Simulation summary

triclinic Mg2Si3GeO10 in P-1, #2
functional: DFT-PBEsol
vt (polycrystal): 4.948 km s⁻¹
Debye temperature from elastic constants: 758.8 K

hexagonal PtZn2Si (platinum zinc silicide) in P63/mmc, #194
functional: PET-OMat-S (machine-learned potential)
lowest zone-center optical phonon frequency (negative if imaginary): 48.15 1/cm

CsKMgSe2 in I-4m2
functional: DFT-PBEsol
V/N: 33.9 Å³ per atom

C2I4S2 in P21/c
functional: rVV10
remark: without LO-TO splitting
highest Γ-point phonon frequency: 731 1/cm

tetragonal Y2ScInN4 (yttrium scandium indium nitride) in P4/mmm, #123
functional: PET-MAD-S 1.6 (machine-learned potential)
lowest zone-center optical phonon frequency (negative if imaginary): -81.20 1/cm

rhombohedral CdB2PbO6 in R-3, #148, under biaxial strain of +2.4% in the (10-10) plane
functional: DFT-PBEsol
remark: without LO-TO splitting
highest Γ-point phonon frequency: 1201 1/cm

Ca2RhPt3 in R-3m, +4.5% shear strain between [1-100] and [0001]
functional: hybrid DFT (HSE06)
remark: without LO-TO splitting
highest Γ-point phonon frequency: 242 1/cm

Mn2Fe4AlIn5 in I4/mmm
functional: MACE-MPA-0 (machine-learned potential)
remark: doubtful: the cell and its end members may not have kept one structure
MnFe2Al3–MnFe2In3 mixing energy (P4/mmm endmembers as reference): 14.44 meV atom⁻¹

trigonal Zr3Se2Te4 in P-3m1, #164
functional: HSE03
average DOS within approximately ±0.2 eV of the Fermi level: 0.222 states/eV per atom

RbK4CuO2Te in P4/mmm, on the lattice of RbK4CuO2Se
functional: MGGAC
calculated min. direct gap: 1.573 eV

rhombohedral Sb2Se2Te in R3m, #160, uniaxial strain ∥ [0001]: -2%
functional: DFT (LDA)
energy relative to the unstrained structure: 1.478 meV atom⁻¹
uniaxial stress σ (positive in tension): -0.889 GPa

cubic Zr6SnSi (zirconium tin silicide) in Pm-3, #200
functional: r2SCAN+SOC
ΔHf: -0.37 eV atom⁻¹

tetragonal SrLa2InN (strontium lanthanum indium nitride) in P4/mmm, #123
functional: hybrid DFT (HSE06)
ΔHf: -0.84 eV atom⁻¹

tetragonal Ba-In compound Ba2In in I4/mcm, #140
functional: PET-MAD-S 1.6 (machine-learned potential)
V/N: 47.9 Å³ per atom

Pb4MgS5 in R-3m, on the lattice of Pb4CdS5
functional: DFT (r2SCAN)
remark: without LO-TO splitting
highest Γ-point phonon frequency: 278 1/cm

BaNi2Al2 in C2/m
functional: DFT-PBEsol
remark: without LO-TO splitting
highest Γ-point phonon frequency: 344 1/cm

tetragonal LiCu2BiS4 (lithium copper bismuth sulfide) in I-42m, #121, under biaxial strain of -1.5% in the (001) plane
functional: MS1
average DOS within approximately ±0.2 eV of the Fermi level: 0.403 states/eV per atom

monoclinic Ta4C2Se2TeS in Cm, #8
functional: HSE06+D3(BJ)
ΔHf: -0.92 eV atom⁻¹

cubic LiScPtSi (lithium scandium platinum silicide) in F-43m, #216, under biaxial strain of -2% in the (001) plane
functional: HLE17
calculated min. direct gap: 1.334 eV

rock salt ZnSe, under biaxial strain of +3% in the (001) plane
functional: TPSS
calculated energy gap: 0.00 eV
experiment: unstrained ZnSe (phase not stated): band gap = 2.8 eV (77 K)

RbNa2AuO2 in Pnnm
functional: r2SCAN0
calculated min. direct gap: 4.463 eV

orthorhombic Nb2O5 (niobium oxide) in Pmmn, #59
functional: LDA+U
calculated energy gap: 2.21 eV
experiment: Nb2O5 (phase not stated): band gap = 3.48 eV

LiCuInAlTe4 in I-4
functional: HSE12
calculated energy gap: 2.46 eV

tetragonal Zn4CuGaAs (zinc copper gallium arsenide) in P4/mmm, #123
functional: optB88-vdW
average DOS within approximately ±0.2 eV of the Fermi level: 0.326 states/eV per atom

orthorhombic Li2O (lithium oxide) in Pnma, #62
functional: hybrid DFT (HSE06)
calculated min. direct gap: 7.542 eV

SnGeSi3 in R3m
functional: MS2
remark: doubtful: it includes the strain energy of another functional's geometry
ΔHf: 0.14 eV atom⁻¹

velikite (Cu2HgSnS4), under biaxial strain of -0.75% in the (001) plane
functional: DFT-PBEsol
remark: without LO-TO splitting
highest Γ-point phonon frequency: 339 1/cm

monoclinic Zr-Co-Ag compound Zr2Co2Ag in C2/m, #12
functional: hybrid DFT (HSE06)
remark: doubtful: it relaxed to a cell whose proportions differ from the given one's by over 8%
average DOS within approximately ±0.4 eV of the Fermi level: 0.538 states/eV per atom
spin polarisation near the Fermi level: -2.66 %
largest on-site spin moment: 1.702 μ_B

hexagonal BaAuSi (barium gold silicide) in P-6m2, #187
functional: DFT (LDA)
average DOS within approximately ±0.2 eV of the Fermi level: 0.755 states/eV per atom
mean magnitude of the group velocity on the Fermi surface: 4.060 10⁵ m/s

monoclinic Ca4Sn2SeO7 in Pm, #6
functional: DFT (r2SCAN)
ρ_calc: 4.793 g/cm3
average nearest-neighbor distance ⟨dNN⟩: 2.200 Å
unit-cell edge length a: 5.982 Å
cell parameter along the b axis: 3.367 Å
lattice parameter c: 10.12 Å
angle β between the conventional lattice vectors a and c: 91.13 degrees

tetragonal Zr-Ti-Ga compound Zr2TiGa in P4/mmm, #123, constrained to the Zr2TiSn lattice
functional: DFT-PBEsol
remark: doubtful
mean magnitude of the group velocity on the Fermi surface: 2.336 10⁵ m/s

TaHfSe4 in P2/m
functional: HSE06+D3(BJ)
calculated energy gap: 0.00 eV